Simulation summary

Sn3Si2CGe4 (Imm2), (100) surface, 4.0 Å film by PBE+D3(BJ) (remark: doubtful: it includes the strain energy of another functional's geometry) → γ$_{surf}$ 0.69 J/m²
orthorhombic nickel monogermanide (Pnma), (100) surface plane, thickness t = 5.4 Å by MACE-MPA-0 (machine-learned potential) → γ$_{surf}$ 1.41 J/m²
ReHfS$_{2}$Te$_{2}$ (Imm2), (110) surface plane, thickness t = 5.3 Å by WC (remark: doubtful: it includes the strain energy of another functional's geometry) → γ$_{surf}$ 0.56 J/m²
lanthanum yttriate (R32), (10$\bar{1}$0) surface plane, thickness t = 5.2 Å by PBEsol → γ$_{surf}$ 1.13 J/m²
NiAs-type iron monoselenide, (11$\bar{2}$0) surface plane, thickness t = 3.8 Å by LDA (remark: doubtful: it includes the strain energy of another functional's geometry) → γ$_{surf}$ 0.78 J/m²
beta-elemental tin, (100) surface plane, thickness t = 5.9 Å by PET-OMat-S (machine-learned potential) → γ$_{surf}$ 0.28 J/m² [measured: Sn (I41/amd): mean surface energy 0.685 J/m² (solid-vapour, at the melting point)]
Ni2PAs (P-6m2), (11-20) surface, 7.0 Å film by PET-OMat-S (machine-learned potential) → γ$_{surf}$ 0.67 J/m²
TiSiC$_{2}$ (R3m), (11$\bar{2}$0) surface plane, thickness t = 9.5 Å by MS2 (remark: doubtful: it includes the strain energy of another functional's geometry) → γ$_{surf}$ 2.06 J/m²
rock-salt indium monoarsenide, (001) surface plane, thickness t = 8.5 Å by PBE+D3(BJ) (remark: doubtful: it includes the strain energy of another functional's geometry) → γ$_{surf}$ 0.64 J/m² [measured: InAs (F-43m): surface energy 0.43 J/m² (single crystal, (110) face, indentation)]
NbCuCs$_{2}$Se$_{4}$ (Fddd), (100) surface plane, thickness t = 5.7 Å by MACE-MPA-0 (machine-learned potential) → γ$_{surf}$ 0.63 J/m²
rock-salt potassium fluoride, (110) surface plane, thickness t = 11.3 Å by PET-MAD-S 1.6+D3(BJ) (machine-learned potential) → γ$_{surf}$ 0.59 J/m²
HfZrO$_{4}$ (P2/c), (001) surface plane, thickness t = 5.3 Å by PBEsol → γ$_{surf}$ 1.28 J/m²